TiNbGa2 (Pmmm) | SCAN | density of electronic states g(E) within roughly 0.2 eV on either side of the Fermi level 0.442 states/eV per atom | mean Fermi velocity ⟨v_F⟩ 5.171 10⁵ m/s
AlSbP2Br2 (P2/m), P = 1 GPa | PET-MAD-S 1.6 (machine-learned potential) | mean atomic volume 23.5 Å3/atom
SrHfCO (P3m1) | PBEsol | lowest optical-branch frequency at the BZ center (negative for an imaginary mode) 100.9 1/cm
zinc-blende GeC (F-43m) | MACE-MPA-0 (machine-learned potential) | mean atomic volume 12.4 Å3/atom